[rev-vdW-DF2] Q³ α-cristobalite SiO2(101) surface (4.9 SiOH nm⁻²), band of the rock of CH3 bonded to C (mixed with the wag of CH2 bonded to C and Zn; C-C stretch of CH3 bonded to C; the lower in wavenumber of 2 such; one mode per cell) at the reacting site after the step O-SiMe3* + ZnEt2 → O-ZnEt* + SiMe3Et (earlier: SiMe3(NMe2) binds at O-H and loses NMe2 as HNMe2), simulation cell of 1.6 nm² (remark: not checked against measurements; the product may have lower forms): infrared intensity (per cell, field normal to the surface) = 1.4 km/mol